{"formula": "wurtzite CdSe", "xc": "revTPSS", "bulk modulus [GPa]": 48, "expt.": "bulk modulus 53 GPa"}
{"formula": "CuSe3Br", "sg": "Pmna", "xc": "BLYP, Reuss's bound, as under hydrostatic pressure", "remark": "it relaxed far from the starting structure", "bulk modulus [GPa]": 10}
{"formula": "NbFeSb half-Heusler", "xc": "DFT (r2SCAN)", "bulk modulus [GPa]": 179}
{"formula": "monazite LaPO4", "xc": "revPBE+D3", "bulk modulus [GPa]": 108, "expt.": "bulk modulus 99 GPa (monazite)"}